Simulation summary

Task: estimate the HSE12s result for a (001) slab of YRe4Si2 [P4_2/mnm] (6.2 Å thin film).
Answer: density of states within about 0.2 eV of the Fermi level 0.578 states/eV per atom

Q: What does DFT-PBEsol give for USiSe [I4/mmm]?
A: The density of states within about 0.4 eV of the Fermi level is 1.684 states/eV per atom, the spin polarisation near the Fermi level is 58.21 % and the largest spin moment on one atom is 1.381 μB.

Q: What does DFT-r2SCAN give for Ti4CuAl3 [R3m]?
A: The volume is 16.0 Å³ per atom.

Task: estimate the vdW-DF3-opt1 result for Pt at the Ni position (4-fold site) in Y2IrNi3Ga4 [C222] (site fraction 1/9).
Answer: density of states within about 0.4 eV of the Fermi level 0.598 states/eV per atom

Task: estimate the r²SCAN+D3(BJ) result for Rb4Ag2As2SeS7 [P1] (dopants on nearby sites).
Answer: interaction energy of the pair (negative for attraction) -0.019 eV

Task: estimate the DFT-HSE06 result for a (100) slab of Mg6RhAg [I4/mmm] (11.4 Å thin film).
Answer: work function 3.91 eV

Q: What does DFT-r2SCAN give for a neutral Lu vacancy (3-fold site) in Lu5Rh3 [P63/mcm] (32-atom cell)?
A: The density of states within about 0.4 eV of the Fermi level is 0.594 states/eV per atom.

Task: estimate the r²SCAN+D3(BJ)-ATM result for Ti6N5 [C2/m].
Answer: energy of formation -1.91 eV per atom

Task: estimate the DFT-r2SCAN result for a neutral Mo-on-Ga antisite (10-fold site) in Sc2MoGa5 [I4mm] (32-atom cell, from the pure elements).
Answer: defect formation energy 0.76 eV

Q: What does DFT-r2SCAN give for the (100) surface of Sc5PSe4 [I4/m] (12.8 Å film)?
A: The density of states within about 0.2 eV of the Fermi level is 0.571 states/eV per atom.

Task: estimate the r²SCAN+D3(BJ) result for Hf2VSnS8 [P2/m].
Answer: net moment 0.08 μB per atom

Q: What does DFT-PBEsol give for a (11-20) slab of Au2AgInSb [P3m1] (4.3 Å thin film) (remark: doubtful)?
A: The work function is 4.43 eV.

Q: What does DFT-HSE06 give for a (110) slab of WMo2Co2 [I4mm] (8.8 Å thin film)?
A: The net moment is 0.52 μB per atom.

Q: What does DFT-r2SCAN give for Pb at the Bi position in Ti6ZnBi [Pm-3] (site fraction 1/4)?
A: The lattice constant a is 5.172 Å, the mean distance from the doped site to its 12 nearest neighbours is 2.905 Å and the change in volume per atom is -0.131 %.

Q: What does EAM (force field) give for Fe5PtPd3Ni [P4mm]?
A: The bulk modulus is 173 GPa.

Q: What does DFT-r2SCAN give for a (100) slab of RhAg2Zn5 [I4/mmm] (5.9 Å thin film)?
A: The mean distance to the nearest neighbour is 2.613 Å, the distance between the film's outermost nuclei is 4.175 Å and the shortest distance between two atoms is 2.522 Å.

Task: estimate the PET-OMat-S (machine-learned potential) result for Nb2Te [P4/nmm] (remark: doubtful: it includes the strain energy of another functional's geometry).
Answer: energy of formation -0.28 eV per atom

Q: What does r²SCAN+D3(BJ)-ATM give for Ga at the Si position (next to 4 Pt, 3 Si and 3 Ti) in TiPtSi2 [Pmn2_1] (site fraction 1/16) (remark: doubtful: it includes the strain energy of another functional's geometry)?
A: The substitution energy is -0.33 eV.

Q: What does DFT-r2SCAN give for the (010) surface of Y2LuScO6 [P21/c] (8.2 Å film)?
A: The ionization potential is 5.74 eV.

Task: estimate the TASK result for the (10-10) surface of Hf6GaBi2 [P-62m] (6.6 Å film).
Answer: work function 3.59 eV

Task: estimate the DFT-r2SCAN result for neutral Rh on the Cd site in spinel CdRh2O4 (28-atom supercell).
Answer: net spin moment of the cell 3 μB and largest spin moment on one atom 2.026 μB

Q: What does r²SCAN+D4 give for a (100) slab of Hg5Se3Te2 [Imm2] (8.9 Å thin film) (remark: doubtful: the cells may differ in a second way, such as a distortion that only some of them made, so their differences needn't come from the stated change)?
A: The calculated smallest direct gap is 0.912 eV.

Task: estimate the r²SCAN+SOC result for a (11-20) slab of BaMgPdAl [R3m] (4.5 Å thin film).
Answer: surface energy 0.77 J/m²

Task: estimate the DFT (LDA) result for Ba6IrPtAu2 [R3].
Answer: density of states within about 0.4 eV of the Fermi level 0.662 states/eV per atom

Task: estimate the r²SCAN+rVV10 result for a (010) slab of Ca5MnP4 [Cm] (4.0 Å thin film) (remark: not the ground state).
Answer: electron affinity 2.26 eV

Q: What does rev-vdW-DF2 give for the (001) surface of LiAlH4 [I41/a] (13.0 Å film)?
A: The ionization potential is 6.78 eV.

Q: What does WC give for Pt2Cu [Cmcm]?
A: The density of states within about 0.2 eV of the Fermi level is 0.981 states/eV per atom.

Task: estimate the DFT-HSE06 result for In3GaBP2As3 [C2] (remark: doubtful: it includes the strain energy of another functional's geometry).
Answer: energy of mixing from In3Ga2P2As3 and In3B2P2As3 in the Imm2 structure -14.01 meV/atom

Q: What does DFT (LDA) give for P at the Te position (site 1 of 2) in SnPtS3Te [Cm] (site fraction 1/4) (remark: doubtful: it includes the strain energy of another functional's geometry)?
A: The substitution energy is 0.52 eV.

Q: What does HSE06+D3(BJ) give for a neutral vacant S site (site 1 of 5) in Hf2Zr2TaS10 [P-3m1] (45-atom supercell)?
A: The density of states within about 0.4 eV of the Fermi level is 0.276 states/eV per atom.

Task: estimate the DFT-PBEsol result for CrRu2Sn [R-3m].
Answer: density of states within about 0.4 eV of the Fermi level 0.516 states/eV per atom and largest spin moment on one atom 2.328 μB

Task: estimate the DFT-r2SCAN result for Nb9Pd25Ge2 [Immm] (pair arrangement: intermediate).
Answer: density of states within about 0.4 eV of the Fermi level 0.492 states/eV per atom and interaction energy of the pair (negative for attraction) 0.075 eV